Simulation summary

Compound & Case & Theory & Remark & Result \\
\hline
SiF₃I on Si-terminated CoSi₂(111) & - & r2SCAN+rVV10//rev-vdW-DF2 & the same calculation in rev-vdW-DF2 missed its lab check & chemisorption or physisorption energy (negative if bound) -0.36 eV; formation energy relative to HF(g), SiH₄(g), HI(g) and H₂(g) -5.09 eV \\
iPrOH adsorbed on hydroxylated monoclinic HfO2(-111), with 2.3 terminal OH and 2.3 bridging OH per nm² & coverage 0.76 per nm², intact & HSE06-D3//r2SCAN+rVV10 & not checked against measurements & E_slab+ads − E_slab − E_ads,free -1.51 eV \\
Ru(EtCp)2 adsorbed on Ge(100)-(2×1), with one H on each dimer atom & coverage 0.78 per nm², intact & rev-vdW-DF2//r2SCAN+rVV10 & not checked against measurements & E_slab+ads − E_slab − E_ads,free -0.59 eV \\
adsorption system of CF₄ on hydroxylated Y₂O₃(111) (bixbyite), 3.1 bridging OH nm^-2 & coverage 0.52 per nm², intact & rev-vdW-DF2//r2SCAN+rVV10 & not checked against measurements & E_slab+ads − E_slab − E_ads,free -0.24 eV \\
MoO₂Cl₂ adsorbed on unsupported graphene & coverage 0.77 per nm², intact & rev-vdW-DF2//r2SCAN+rVV10 & not checked against measurements & E_slab+ads − E_slab − E_ads,free -0.36 eV \\
atomic S adsorbed on α-cristobalite SiO2(101) with 4.9 single silanols per nm² & coverage 0.61 per nm² & RPBE-D3//r2SCAN+rVV10 & the same calculation in r2SCAN+rVV10 missed its lab check; at best metastable, as a reacted form is lower in r2SCAN+rVV10; a bond of the surface opens & E_slab+ads − E_slab − E_ads,free -0.73 eV \\
AlCl3 adsorbed on fluorinated bixbyite In2O3(111), with 3.4 bridging F per nm² & coverage 0.56 per nm², intact & RPA@PBEsol//r2SCAN+rVV10 & not checked against measurements; counts from the monomer, though the vapour can be largely dimers; a bond of the surface opens & E_slab+ads − E_slab − E_ads,free -2.64 eV \\
AlMe2Cl adsorbed on bare α-Al2O3(0001) & coverage 0.73 per nm², intact & RPA@PBEsol//r2SCAN+rVV10 & not checked against measurements; counts from the monomer, though the vapour can be largely dimers & E_slab+ads − E_slab − E_ads,free -3.97 eV \\
TiBr₄ on Ti-covered, Si-terminated TiSi₂(111) (C54 phase, Ti coverage 17.6 nm⁻²) & 1.36 nm² cell & RPBE//rev-vdW-DF2 & the same calculation in rev-vdW-DF2 missed its lab check on clean surfaces; the program warned about an electronic state; it may split as it lands & chemisorption or physisorption energy (negative if bound) -4.17 eV \\
EtCOOH adsorbed on bare anatase TiO2(101) & coverage 0.86 per nm², intact & RPBE-D3//r2SCAN+rVV10 & - & E_slab+ads − E_slab − E_ads,free -1.10 eV \\
NH₂ adsorbate on non-crystalline InGaZnO₄ with an areal density of 6.9 OH groups per nm² & coverage 0.86 per nm², intact & ωB97M-V//r2SCAN+rVV10 & not checked against measurements; one small patch, and a learned potential made the glass; the surface is metastable, as it has a lower form; a bond of the surface opens & E_slab+ads − E_slab − E_ads,free -0.85 eV \\
SiH₄ on clean monoclinic ZrO₂(1̄11) & coverage 0.75 per nm², intact & RPBE-D3//r2SCAN+rVV10 & not checked against measurements; at best metastable, as a reacted form is lower in r2SCAN+rVV10 & E_slab+ads − E_slab − E_ads,free -0.30 eV \\
C2H2 adsorbed on Ru(0001), with a full layer of H in fcc hollows & coverage 0.99 per nm², intact & RPBE & not checked against measurements; at best metastable, as a reacted form is lower in r2SCAN+rVV10; a bond of the surface opens & E_slab+ads − E_slab − E_ads,free -0.82 eV \\
iPr-dad adsorbed on Co/Si-terminated CoSi(100) precovered with 15.4 Si per nm² & 1.56 nm² cell, iPr-dad: 1,4-diisopropyl-1,4-diazabutadiene & optB88-vdW//rev-vdW-DF2 & the same calculation in rev-vdW-DF2 missed its lab check on clean surfaces; the surface itself rearranges; an adsorbed state may be short-lived; the layer is metastable & chemisorption or physisorption energy (negative if bound) -2.72 eV; E_ads − E_ads(clean surface), positive if weaker 0.02 eV \\
MoCl₅ on a-Si₃N₄ with 4.3 NH₂ and 4.3 NH per nm² & coverage 0.86 per nm², intact & ωB97M-V//r2SCAN+rVV10 & not checked against measurements; one small patch, and a learned potential made the glass; the surface is metastable, as it has a lower form & E_slab+ads − E_slab − E_ads,free -1.62 eV \\
adsorbed CH₃CHCHC(CH₃)O on Al/Sc-terminated Al₃Sc(111) & - & RPBE//rev-vdW-DF2 & the same calculation in rev-vdW-DF2 missed its lab check & chemisorption or physisorption energy (negative if bound) -0.78 eV; formation energy relative to CH₄(g), H₂O(g) and H₂(g) 5.18 eV \\
Mo(C₆H₆)₂ adsorbed on the Mo(110) surface precovered with 11.4 × 10^14 O atoms/cm² & 1.75 nm² cell & optB88-vdW//rev-vdW-DF2 & the same calculation in rev-vdW-DF2 missed its lab check on clean surfaces; includes a transfer of charge that depends on the cell, and is probably overstated; the layer has a lower arrangement that the search missed & chemisorption or physisorption energy (negative if bound) -2.08 eV \\
atomic F adsorbed on Si(110), with one H on each top Si atom & coverage 0.80 per nm² & ωB97M-V//r2SCAN+rVV10 & not checked against measurements; a bond of the surface opens & E_slab+ads − E_slab − E_ads,free -3.26 eV; adsorption energy with respect to 1/2 F₂(g) -2.44 eV \\
3-hexyne adsorbed on 4H-SiC(0001), with one OH on each top Si atom & coverage 1.02 per nm², intact & HSE06-D3//r2SCAN+rVV10 & not checked against measurements; an idealized termination & E_slab+ads − E_slab − E_ads,free -0.52 eV \\
HBr on AlN(0001) with 75% of top Al sites capped by NH₂ and 25% by NH₃ & coverage 1.00 per nm², intact & HSE06-D3//r2SCAN+rVV10 & not checked against measurements; the slab has an unscreened polarization field; at best metastable, as a reacted form is lower in r2SCAN+rVV10 & E_slab+ads − E_slab − E_ads,free -0.24 eV \\
HCl on a free-standing MoS₂ monolayer & coverage 0.72 per nm², intact & rev-vdW-DF2//r2SCAN+rVV10 & not checked against measurements & E_slab+ads − E_slab − E_ads,free -0.16 eV \\
Rh(211) with adsorbed SiHCl₃ & - & r2SCAN+rVV10//rev-vdW-DF2 & the same calculation in rev-vdW-DF2 missed its lab check; some starts fell apart, so it may be short-lived; the slab's lower magnetic state isn't used & chemisorption or physisorption energy (negative if bound) -1.15 eV; formation energy relative to HCl(g), SiH₄(g) and H₂(g) -3.69 eV \\
atomic F/Re(0001), clean surface & coverage 0.95 per nm² & r2SCAN+rVV10 & this method missed its lab check & E_slab+ads − E_slab − E_ads,free -4.45 eV; adsorption energy with respect to 1/2 F₂(g) -3.59 eV \\
pyridine adsorbed on bare NiAl(110) & coverage 1.08 per nm², intact & vdW-DF2 & the same calculation in r2SCAN+rVV10 missed its lab check & E_slab+ads − E_slab − E_ads,free -0.79 eV \\
Ir(hfac)(CO)2 adsorbed on Ir(111) & hfac: hexafluoroacetylacetonate & r2SCAN+rVV10//rev-vdW-DF2 & the same calculation in rev-vdW-DF2 missed its lab check & chemisorption or physisorption energy (negative if bound) -3.62 eV; formation energy w.r.t. Ir(s) + CH₄(g) + H₂O(g) + HF(g) + H₂(g) 11.91 eV \\
Al(CH3CH(CH2)CH3)Cl2 adsorbed on Al-terminated RuAl(100) & - & rev-vdW-DF2 & this method missed its lab check & chemisorption or physisorption energy (negative if bound) -2.35 eV; formation energy taking Al(s), CH₄(g), HCl(g) and H₂(g) as the reference states -1.97 eV \\
CH₃F adsorbed on the (010) surface of NiSi with mixed Ni/Si termination (lattice parameters b < a < c) & - & rev-vdW-DF2 & this method missed its lab check & chemisorption or physisorption energy (negative if bound) -0.20 eV; formation energy relative to CH₄(g), HF(g) and H₂(g) 0.91 eV \\
TaI3 adsorbed on N-terminated ε-TaN(10-11) & - & RPBE//rev-vdW-DF2 & the same calculation in rev-vdW-DF2 missed its lab check; some starts fell apart, so it may be short-lived & chemisorption or physisorption energy (negative if bound) -4.67 eV; E_f [reference phases: Ta(s), HI(g), H₂(g)] -4.66 eV \\
PH₃/wurtzite ZnO(101̄0) adsorption system, fluorinated surface with 11.9 fluorine atoms/nm² & coverage 0.75 per nm², intact & HSE06-D3//r2SCAN+rVV10 & not checked against measurements; the surface is metastable, as it has a lower form; a bond of the surface opens & E_slab+ads − E_slab − E_ads,free -0.81 eV \\
pyridine adsorbed on bare RuO2(110) & coverage 0.85 per nm², intact & r2SCAN+rVV10 & this method missed its lab check; the slab's magnetism is unchecked; the slab's magnetism is probably much exaggerated & E_slab+ads − E_slab − E_ads,free -2.11 eV \\
GeH₄ on a free-standing WSe₂ monolayer & coverage 0.66 per nm², intact & ωB97M-V//r2SCAN+rVV10 & not checked against measurements & E_slab+ads − E_slab − E_ads,free -0.24 eV \\